At the r²SCAN+rVV10 on rescaled rev-vdW-DF2 geometries level, interstitial H in the Rh(111) subsurface (H coverage of 1.8 atoms/nm², most favorable site at most 2.15 Å beneath the surface) (remark: the same calculation in rev-vdW-DF2 missed its lab check on pure metals; the slab may have a lower magnetic state) shows a dissolution energy of hydrogen (reference: 0.5 H₂ gas, negative means exothermic) of 0.16 eV and an energy relative to adsorbed H of 0.79 eV.

At the r²SCAN+rVV10 on rescaled rev-vdW-DF2 geometries level, interstitial O in the Ir(111) subsurface (1.7 × 10¹⁴ O atoms/cm², most stable position in the 2.15–4.3 Å depth range) (remark: the same calculation in rev-vdW-DF2 missed its lab check on pure metals) shows an absorption energy (O referenced to gas-phase H₂O − H₂, negative = exothermic) of 4.56 eV and an energy relative to adsorbed O of 4.09 eV.